Simulation summary

r²SCAN gives Ca₂IrZn₃Ge₄ (space group P-4m2) an unscreened intraband plasma energy of 5.01 eV, a smallest eigenvalue of the unscreened plasma frequency tensor of 3.50 eV, a lowest volume plasmon energy Ep of 14.81 eV, a localized surface plasmon resonance quality factor −ε1/ε2 at 633 nm of 0.26, a fraction of incident sunlight absorbed by an opaque specimen of 37 % and a T_lum (film thickness 10 nm) of 33 %.
r²SCAN gives Sc₂PtGa₃ (space group Pmm2) an unscreened intraband plasma energy of 4.47 eV, a smallest eigenvalue of the unscreened plasma frequency tensor of 2.77 eV, a lowest volume plasmon energy Ep of 13.70 eV, a localized surface plasmon resonance quality factor −ε1/ε2 at 633 nm of 0.03, a fraction of incident sunlight absorbed by an opaque specimen of 41 % and a T_lum (film thickness 10 nm) of 26 %.
r²SCAN gives MgCoAl₅ (space group P4/mmm) an unscreened intraband plasma energy of 4.84 eV, a smallest eigenvalue of the unscreened plasma frequency tensor of 4.76 eV, a lowest volume plasmon energy Ep of 15.93 eV, a localized surface plasmon resonance quality factor −ε1/ε2 at 633 nm of 0.29, a fraction of incident sunlight absorbed by an opaque specimen of 35 % and a T_lum (film thickness 10 nm) of 14 %.
r²SCAN gives Mg15In4Ga (space group P4/mmm) an unscreened intraband plasma energy of 7.40 eV, a smallest eigenvalue of the unscreened plasma frequency tensor of 7.22 eV, a lowest volume plasmon energy Ep of 11.54 eV, a localized surface plasmon resonance quality factor −ε1/ε2 at 633 nm of 1.7, a fraction of incident sunlight absorbed by an opaque specimen of 17 % and a T_lum (film thickness 10 nm) of 19 %.
r²SCAN gives Ca₂MgPd₄As₃ (space group P-4m2) an unscreened intraband plasma energy of 3.68 eV, a smallest eigenvalue of the unscreened plasma frequency tensor of 3.62 eV, a lowest volume plasmon energy Ep of 14.00 eV, a localized surface plasmon resonance quality factor −ε1/ε2 at 633 nm of 0.48, a fraction of incident sunlight absorbed by an opaque specimen of 46 % and a T_lum (film thickness 10 nm) of 48 %.
r²SCAN gives Sr2Ca3Pt2 (space group C2/m) an unscreened intraband plasma energy of 2.28 eV, a smallest eigenvalue of the unscreened plasma frequency tensor of 2.03 eV, a lowest volume plasmon energy Ep of 7.08 eV, a localized surface plasmon resonance quality factor −ε1/ε2 at 633 nm of 0.56, a fraction of incident sunlight absorbed by an opaque specimen of 42 % and a T_lum (film thickness 10 nm) of 46 %.
r²SCAN gives LaPtCuGa₂ (space group P4/nmm) an unscreened intraband plasma energy of 4.67 eV, a smallest eigenvalue of the unscreened plasma frequency tensor of 3.29 eV, a lowest volume plasmon energy Ep of 13.50 eV, a localized surface plasmon resonance quality factor −ε1/ε2 at 633 nm of 0.57, a fraction of incident sunlight absorbed by an opaque specimen of 36 % and a T_lum (film thickness 10 nm) of 33 %.
r²SCAN gives Y₂MgGa₂ (space group P4/mbm) an unscreened intraband plasma energy of 3.24 eV, a smallest eigenvalue of the unscreened plasma frequency tensor of 2.88 eV, a lowest volume plasmon energy Ep of 13.30 eV, a fraction of incident sunlight absorbed by an opaque specimen of 45 %, a T_lum (film thickness 10 nm) of 30 % and a hyperbolic window width of 0.00 eV.
r²SCAN gives PtInTeO₆ (space group P4₂nm) an unscreened intraband plasma energy of 2.39 eV, a smallest eigenvalue of the unscreened plasma frequency tensor of 0.97 eV, a fraction of incident sunlight absorbed by an opaque specimen of 71 %, a T_lum (film thickness 10 nm) of 72 %, a hyperbolic window width of 0.06 eV and a mean interband ε″ (800–2500 nm) of 6.8.
r²SCAN gives VGaAl (space group Cmmm) an unscreened intraband plasma energy of 3.44 eV, a smallest eigenvalue of the unscreened plasma frequency tensor of 1.55 eV, a lowest volume plasmon energy Ep of 17.03 eV, a fraction of incident sunlight absorbed by an opaque specimen of 45 %, a T_lum (film thickness 10 nm) of 21 % and a hyperbolic window width of 0.13 eV.
r²SCAN predicts that SrAu₆Ge (space group R-3m) has an unscreened intraband plasma energy of 4.56 eV, a smallest eigenvalue of the unscreened plasma frequency tensor of 3.43 eV, a lowest volume plasmon energy Ep of 9.47 eV, a localized surface plasmon resonance quality factor −ε1/ε2 at 633 nm of 0.27, a fraction of incident sunlight absorbed by an opaque specimen of 39 % and a T_lum (film thickness 10 nm) of 24 %.
r²SCAN predicts that Hf₂ZrAlN (space group Cmcm) has an unscreened intraband plasma energy of 3.93 eV, a smallest eigenvalue of the unscreened plasma frequency tensor of 1.89 eV, a lowest volume plasmon energy Ep of 17.26 eV, a fraction of incident sunlight absorbed by an opaque specimen of 48 %, a T_lum (film thickness 10 nm) of 26 % and a hyperbolic window width of 0.00 eV.
r²SCAN predicts that Ru₂Si (space group I4/mmm) has an unscreened intraband plasma energy of 6.25 eV, a smallest eigenvalue of the unscreened plasma frequency tensor of 5.04 eV, a localized surface plasmon resonance quality factor −ε1/ε2 at 633 nm of 0.11, a fraction of incident sunlight absorbed by an opaque specimen of 37 %, a T_lum (film thickness 10 nm) of 15 % and a hyperbolic window width of 0.00 eV.
r²SCAN gives Os₂MnAl (space group Fm-3m) an unscreened intraband plasma energy of 2.94 eV, a lowest volume plasmon energy Ep of 21.62 eV, a fraction of incident sunlight absorbed by an opaque specimen of 44 %, a T_lum (film thickness 10 nm) of 13 % and a mean interband ε″ (800–2500 nm) of 29.
r²SCAN predicts that Ti3Ag (space group Pm-3n) has an unscreened intraband plasma energy of 2.18 eV, a smallest eigenvalue of the unscreened plasma frequency tensor of 2.11 eV, a lowest volume plasmon energy Ep of 13.90 eV, a localized surface plasmon resonance quality factor −ε1/ε2 at 633 nm of 0.66, a fraction of incident sunlight absorbed by an opaque specimen of 36 % and a T_lum (film thickness 10 nm) of 26 %.
r²SCAN predicts that CaCu₆Al₅ (space group Fddd) has an unscreened intraband plasma energy of 3.96 eV, a smallest eigenvalue of the unscreened plasma frequency tensor of 3.22 eV, a lowest volume plasmon energy Ep of 15.19 eV, a localized surface plasmon resonance quality factor −ε1/ε2 at 633 nm of 0.22, a fraction of incident sunlight absorbed by an opaque specimen of 35 % and a T_lum (film thickness 10 nm) of 18 %.